When calcite-type GaBO3 (space group R-3c) (temperature: 300, mass of: Ga, mass: 27.0) is calculated with Boltzmann equation in the hybrid HSE06, with Ga's mass set to 27, the orientationally averaged κ_ph at T = 300 K from the BTE with HSE06 force constants and an artificial mass for one element is 25.90 W m⁻¹ K⁻¹, the largest principal value of the HSE06 BTE lattice thermal conductivity tensor at 300 K after mass substitution on one element is 26.20 W m⁻¹ K⁻¹, the lowest directional κ_L at 300 K from the HSE06 phonon Boltzmann transport equation with one element's mass modified is 25.76 W m⁻¹ K⁻¹, the κ_ph along the most conductive direction divided by κ_ph along the least conductive at 300 K (Peierls–Boltzmann equation, HSE06, one element's mass artificially changed) is 1.02, the HSE06-BTE mean phonon thermal conductivity κ_ph at 300 K with no isotope disorder and the mass of one element substituted is 26.35 W m⁻¹ K⁻¹ and the HSE06-BTE average phonon linewidth normalized by frequency at 300 K with mass substitution on one element is 0.83 %.
When Al2CS (space group I-42d) (temperature: 300) is calculated with hybrid DFT (HSE06), the maximum directional lattice thermal conductivity κ_lat at T = 300 K (BTE with HSE06 force constants) is 67.26 W m⁻¹ K⁻¹, the HSE06-BTE average κ_lat at 300 K with no isotope scattering is 63.70 W m⁻¹ K⁻¹, the fraction of the scattering of heat-carrying phonons arising from four-phonon (4ph) processes in an HSE06 Boltzmann transport calculation at 300 K is 5.2 %, the Λ_50 at 300 K (phonon BTE, HSE06) is 125.9 nm, the phonon thermal conductivity along a at 300 K from the BTE with HSE06 force constants is 60.30 W m⁻¹ K⁻¹ and the κ_L along b at 300 K (BTE, HSE06) is 60.30 W m⁻¹ K⁻¹.
When ZrHfO2 (space group P321) is calculated with DFT (r2SCAN), the magnetic moment is 0.00 μ_B/atom.
We ran r2SCAN+rVV10 on the (10-11) surface of Ga3AsS3 (space group P63mc) and found that its surface formation energy is 0.79 J/m^2.
We ran r2SCAN with the gap of HSE06, with independent particles on MgCaBaTe3 (space group Pnma) and found that its k_film(532 nm) is 0.00 and its Re(ñ) of the film at 532 nm is 2.66.
We ran G0W0@r2SCAN on BeTaB (space group P63/mmc) and found that its τ_e at 2 eV (G₀W₀) is 22.5 fs, its electron IMFP at 2 eV (G0W0) is 17.4 nm, its electron IMFP at 5 eV (G0W0) is 2.2 nm, its inelastic lifetime τ of 2 eV holes in the G0W0 approximation is 26.6 fs and its G0W0 hole inelastic mean free path at 2 eV is 11.5 nm.
We ran DFT (r2SCAN) on ZnSc3B5 (space group P-3m1) and found that its formation energy from the elements is -0.76 eV per atom.
We ran r2SCAN+rVV10 on a (001)-oriented surface of Sn2TlBr5 (space group Pna21) and found that its surface formation energy is 0.19 J/m^2.